Simulation summary

r²SCAN molecular dynamics predicts that the recoil ejection of S from the surface of MoS2 in the monolayer limit (single trajectory, topmost S bonded to 3 Mo atoms of the slab and given 6.535 eV of kinetic energy along the outward normal, 1.40 nm² supercell, T = 0 K) has a kinetic energy of the S along the normal (at 8.77 fs) of 5.13 eV, a kinetic energy of the S along the normal (at 19.62 fs) of 2.90 eV, a kinetic energy of the S along the normal (at 35.22 fs) of 1.08 eV, a kinetic energy of the S along the normal (at 55.25 fs) of 0.63 eV and a kinetic energy of the S along the normal (at 84.97 fs) of 0.43 eV.